crystal & space group & system & theory & remark & result \\
\hline
Sn2PdAuNi8 & P3m1 & - & DFT-HSE06 & - & electronic DOS in a window of about ±0.4 eV centered on the Fermi energy 0.553 states/eV per atom \\
Mo5NbTi2 & I4/mmm & - & DFT-PBEsol & - & electronic DOS in a window of about ±0.4 eV centered on the Fermi energy 0.965 states/eV per atom \\
BiGaS2 & C2/c & - & DFT (LDA) & - & electronic DOS in a window of about ±0.4 eV centered on the Fermi energy 0.113 states/eV per atom \\
Au2ClF3 & C2 & C2 order with 50% unlike pairs & rVV10 & - & electronic DOS in a window of about ±0.4 eV centered on the Fermi energy 0.423 states/eV per atom \\
Cd2SnGeP3As & Pm & - & DFT-r2SCAN & - & electronic DOS in a window of about ±0.4 eV centered on the Fermi energy 0.157 states/eV per atom; total energy with respect to the P1-ordered phase 84.32 meV per atom \\
Pt2Sn3Se10 & P-3m1 & (0001) biaxial strain, ε∥ = +2%, ε⊥ = 0 & r2SCAN+D3(BJ) & - & electronic DOS in a window of about ±0.4 eV centered on the Fermi energy 0.116 states/eV per atom; energy difference ΔE with respect to the unstrained lattice 9.897 meV per atom; ⟨σ∥⟩ (tension positive) 3.209 GPa \\
In5Te6 & C2/m & ε_biax = -1.5% in the (010) plane & v2-sregTM & - & electronic DOS in a window of about ±0.4 eV centered on the Fermi energy 0.305 states/eV per atom \\
Y3GaSe2 & C2/m & - & MGGAC & - & electronic DOS in a window of about ±0.4 eV centered on the Fermi energy 0.336 states/eV per atom \\
Ni4Fe5Si3 & C2/m & - & DFT-PBEsol & - & electronic DOS in a window of about ±0.4 eV centered on the Fermi energy 0.848 states/eV per atom; spin polarization near the Fermi level -26.46 %; largest single-site spin moment (m_max) 2.488 μB; relative energy taking the Imm2 atomic ordering with 67% unlike-species pairs as zero -11.99 meV per atom \\
C12H4Sb2Se2 & P-1 & - & HSE06+D3(BJ) & - & electronic DOS in a window of about ±0.4 eV centered on the Fermi energy 0.086 states/eV per atom \\
Pd3In7 & Im-3m & +1.2% uniaxial strain along [001] & DFT-r2SCAN & doubtful & electronic DOS in a window of about ±0.4 eV centered on the Fermi energy 0.273 states/eV per atom \\
Ga2Co3Mn & P-3m1 & - & DFT-r2SCAN & - & electronic DOS in a window of about ±0.4 eV centered on the Fermi energy 0.611 states/eV per atom; spin polarization near the Fermi level 18.28 %; largest single-site spin moment (m_max) 3.255 μB \\
AgTi2 & Cmmm & - & DFT (LDA) & - & electronic DOS in a window of about ±0.4 eV centered on the Fermi energy 1.606 states/eV per atom; largest single-site spin moment (m_max) 0.000 μB \\
GaNiMo4S8 & F-43m & - & TM & - & electronic DOS in a window of about ±0.4 eV centered on the Fermi energy 0.462 states/eV per atom \\
TiHf3Se5Te3 & P3m1 & under uniaxial strain of +1.6% in the [1-100] direction & r2SCAN+D3(BJ) & - & electronic DOS in a window of about ±0.4 eV centered on the Fermi energy 0.256 states/eV per atom; energy difference ΔE with respect to the unstrained lattice 2.045 meV per atom; uniaxial stress (tension positive) 1.531 GPa \\
CuInTlCl2Br2 & I4mm & - & WC & - & electronic DOS in a window of about ±0.4 eV centered on the Fermi energy 0.442 states/eV per atom; total energy with respect to the Cmcm-ordered phase -0.542 meV per atom \\